[rev-vdW-DF2] adsorbed manganese cluster of 5 atoms on single-layer MoSe2, lowest-energy geometry found, no chemical reaction with the support (remark: the same calculation in r2SCAN+rVV10 missed its lab check; rests on an intact structure that is metastable against reacting with the surface; its magnetic state differs between methods): Eb/n relative to isolated adatoms (positive = attractive) = 1.11 eV, detachment energy of one atom to an isolated adatom = 1.87 eV, average energy per atom needed to remove all atoms of the cluster from the surface to vacuum as free atoms = 1.84 eV, fragmentation energy, N → 3 + 2 atoms, both fragments adsorbed = 2.44 eV